DFT results

MACE-MPA-0 (machine-learned potential) predicts that orthorhombic Ti2TaVGe2 (space group Immm) has a Voigt–Reuss–Hill shear modulus of 68.49 GPa, an E_VRH of 178.2 GPa, a ν_VRH of 0.301, a polycrystalline longitudinal sound velocity of 5.435 km s⁻¹, an isotropic aggregate V_S of 2.900 km s⁻¹ and a Θ_D (elastic) of 382.2 K.

Experiment gives MgGeO3 (ilmenite structure, R-3) a longitudinal speed of sound of 7.97 km/s (polycrystal) and a transverse speed of sound of 4.21 km/s (polycrystal). r2SCAN predicts that perovskite MgGeO3 has a Voigt–Reuss–Hill shear modulus of 128.2 GPa, an E_VRH of 321.3 GPa, a ν_VRH of 0.253, a polycrystalline longitudinal sound velocity of 8.593 km s⁻¹ and an isotropic aggregate V_S of 4.943 km s⁻¹.

PET-MAD-S 1.6 (machine-learned potential) predicts that CaLi4P2 (space group Cmmm) has a Voigt–Reuss–Hill shear modulus of 26.35 GPa, an E_VRH of 62.99 GPa, a ν_VRH of 0.195, a polycrystalline longitudinal sound velocity of 6.436 km s⁻¹, an isotropic aggregate V_S of 3.962 km s⁻¹ and a Θ_D (elastic) of 493.5 K.

SevenNet-0 (machine-learned potential) predicts that BaSrAu3Ge4As (space group Pmm2) has a Voigt–Reuss–Hill shear modulus of 4.89 GPa, an E_VRH of 14.29 GPa, a ν_VRH of 0.461, a polycrystalline longitudinal sound velocity of 2.826 km s⁻¹, an isotropic aggregate V_S of 0.764 km s⁻¹ and a Θ_D (elastic) of 90.75 K.

PET-OMat-S (machine-learned potential) predicts that monoclinic Ru3CoCu6Al2 (space group Cm) has a Voigt–Reuss–Hill shear modulus of 37.38 GPa, an E_VRH of 104.5 GPa, a ν_VRH of 0.397, a polycrystalline longitudinal sound velocity of 5.016 km s⁻¹, an isotropic aggregate V_S of 2.073 km s⁻¹ and a Θ_D (elastic) of 299.4 K.

r2SCAN gives Co7Al (space group Fm-3m) (remark: doubtful) a Voigt–Reuss–Hill shear modulus of 65.04 GPa, an E_VRH of 175.4 GPa and a ν_VRH of 0.348.

PET-MAD-S 1.6 (machine-learned potential) gives rhombohedral RbK2Cu3Sb2 (space group R-3m) a Voigt–Reuss–Hill shear modulus of 10.43 GPa, an E_VRH of 26.91 GPa, a stiffness matrix element C11 of 33.20 GPa, a stiffness matrix element C12 of 13.65 GPa, a stiffness matrix element C13 of 14.67 GPa and a stiffness matrix element C33 of 40.24 GPa.

PBEsol predicts that Ga4AlN2As3 (space group Imm2) has a Voigt–Reuss–Hill shear modulus of 53.69 GPa, an E_VRH of 136.7 GPa, a ν_VRH of 0.273, a theoretical Vickers hardness (H_v, empirical model) of 8.108 GPa and a polycrystalline longitudinal sound velocity of 5.656 km s⁻¹.

PET-OMAD-S (machine-learned potential) gives MgHg2S3 (space group Cm) (Cm order) a Voigt–Reuss–Hill shear modulus of 15.59 GPa, an E_VRH of 42.87 GPa, a maximum zone-centre phonon frequency ω_max of the modelled cell of 337.8 cm^-1, a configurational energy (Cc ordering taken as zero) of 1.160 meV atom⁻¹, a ν_VRH of 0.375 and a polycrystalline longitudinal sound velocity of 3.624 km s⁻¹.

PET-MAD-S 1.6 (machine-learned potential) gives rhombohedral Cd4Be3S6Se (space group R3m) a Voigt–Reuss–Hill shear modulus of 22.93 GPa, an E_VRH of 61.66 GPa, a stiffness matrix element C11 of 91.35 GPa, a stiffness matrix element C12 of 46.18 GPa, a stiffness matrix element C13 of 45.09 GPa and a stiffness matrix element C33 of 153.5 GPa.

r2SCAN predicts that monoclinic Ag3Cd2PO6 (space group C2/m) has a Voigt–Reuss–Hill shear modulus of 32.50 GPa, an E_VRH of 89.94 GPa, a ν_VRH of 0.384, a polycrystalline longitudinal sound velocity of 4.959 km s⁻¹ and an isotropic aggregate V_S of 2.155 km s⁻¹.

PBEsol gives tetragonal MgMoO4 (space group I41/a) a Voigt–Reuss–Hill shear modulus of 20.48 GPa, an E_VRH of 57.64 GPa, a ν_VRH of 0.407, a polycrystalline longitudinal sound velocity of 5.262 km s⁻¹, an isotropic aggregate V_S of 2.080 km s⁻¹ and a Θ_D (elastic) of 317.7 K.

SevenNet-0 (machine-learned potential) predicts that rhombohedral CsDyO2 (space group R-3m) has a Voigt–Reuss–Hill shear modulus of 37.34 GPa, an E_VRH of 96.55 GPa, a stiffness matrix element C11 of 162.6 GPa, a stiffness matrix element C12 of 55.94 GPa, a stiffness matrix element C13 of 32.64 GPa and a stiffness matrix element C33 of 138.1 GPa.

In experiments on P (white, I-43m), the shear modulus is 1.77 GPa, the Young's modulus is 4.61 GPa and the Poisson's ratio is 0.335. HSE06+D3(BJ) predicts that simple cubic P (remark: doubtful) has a Voigt–Reuss–Hill shear modulus of 48.16 GPa, an E_VRH of 131.2 GPa and a ν_VRH of 0.362.

rVV10 gives C6Br4F8N2O6 (space group P-1) a Voigt–Reuss–Hill shear modulus of 3.22 GPa, an E_VRH of 8.65 GPa and a ν_VRH of 0.343.

PBEsol predicts that cubic Ti6Ga2S (space group Fm-3m) has a Voigt–Reuss–Hill shear modulus of 47.70 GPa, an E_VRH of 126.9 GPa, a stiffness matrix element C11 of 169.4 GPa, a stiffness matrix element C12 of 102.6 GPa, a stiffness matrix element C44 of 60.59 GPa and a ν_VRH of 0.331.

PET-OMat-S (machine-learned potential) gives hexagonal TaW2AlC2 (space group P63/mmc) a Voigt–Reuss–Hill shear modulus of 116.6 GPa, an E_VRH of 299.2 GPa, a stiffness matrix element C11 of 376.8 GPa, a stiffness matrix element C12 of 142.6 GPa, a stiffness matrix element C13 of 174.9 GPa and a stiffness matrix element C33 of 334.3 GPa.

HSE06 predicts that orthorhombic MnFe2Si3 (space group Cmmm) (remark: doubtful) has a Voigt–Reuss–Hill shear modulus of 81.82 GPa, an E_VRH of 185.9 GPa, a ν_VRH of 0.136, a polycrystalline longitudinal sound velocity of 6.241 km s⁻¹, an isotropic aggregate V_S of 4.051 km s⁻¹ and a Θ_D (elastic) of 549.8 K.

PBEsol gives cubic Sr2AuSb (space group Fm-3m) a Voigt–Reuss–Hill shear modulus of 25.65 GPa, an E_VRH of 64.24 GPa, a stiffness matrix element C11 of 86.81 GPa, a stiffness matrix element C12 of 21.47 GPa and a stiffness matrix element C44 of 21.80 GPa.

rev-vdW-DF2 predicts that trigonal RhSBr (space group P3m1) has a Voigt–Reuss–Hill shear modulus of 19.43 GPa, an E_VRH of 50.00 GPa, a stiffness matrix element C11 of 123.5 GPa, a stiffness matrix element C12 of 34.80 GPa and a stiffness matrix element C13 of 21.19 GPa.

PET-OMat-S (machine-learned potential) predicts that RbLiCrO4 (space group P63) has a Voigt–Reuss–Hill shear modulus of 14.03 GPa, an E_VRH of 35.91 GPa, a stiffness matrix element C11 of 43.62 GPa, a stiffness matrix element C12 of 16.41 GPa, a stiffness matrix element C13 of 17.79 GPa and a stiffness matrix element C33 of 55.89 GPa.

PET-OMAD-S (machine-learned potential) predicts that trigonal In5AlP5Bi (space group P3m1) has a Voigt–Reuss–Hill shear modulus of 22.27 GPa, an E_VRH of 59.41 GPa, a stiffness matrix element C11 of 92.36 GPa, a stiffness matrix element C12 of 45.51 GPa, a stiffness matrix element C13 of 37.78 GPa and a stiffness matrix element C33 of 109.0 GPa.

EAM (force field) predicts that tetragonal TaPd2Cu (space group P4/mmm) has a Voigt–Reuss–Hill shear modulus of 26.78 GPa, an E_VRH of 74.61 GPa, a stiffness matrix element C11 of 145.9 GPa, a stiffness matrix element C12 of 117.9 GPa, a stiffness matrix element C13 of 160.6 GPa and a stiffness matrix element C33 of 205.1 GPa.

PET-MAD-S 1.6 (machine-learned potential) gives orthorhombic NbRu4Al3 (space group Cmmm) a Voigt–Reuss–Hill shear modulus of 109.3 GPa, an E_VRH of 277.6 GPa, a ν_VRH of 0.270, a polycrystalline longitudinal sound velocity of 6.349 km s⁻¹, an isotropic aggregate V_S of 3.565 km s⁻¹ and a Θ_D (elastic) of 490.6 K.